Simulation summary

[r2SCAN+rVV10] amorphous Si3N4 with surface densities of 4.3 NH2 and 4.3 NH per nm², MoCl5 adsorbed on a full inhibitor layer of butylamine (bound by BuNH2 → C4H11N*; 1.7 per nm²), less one molecule per cell,, A = 1.16 nm² per cell (remark: not checked against measurements; a better pose may have been missed; one patch of a glass that a learned potential made; the slab has a lower form): molecular adsorption energy (negative if bound) = -1.91 eV
[optB88-vdW//r2SCAN+rVV10] W(110) (clean surface), MoCl5 adsorbed on a full inhibitor layer of N,N-dimethylaniline (bound by PhNMe2 → C8H10N* + ½ H2; 2.0 per nm²), less one molecule per cell,, A = 1.48 nm² per cell (remark: not checked against measurements): molecular adsorption energy (negative if bound) = -6.27 eV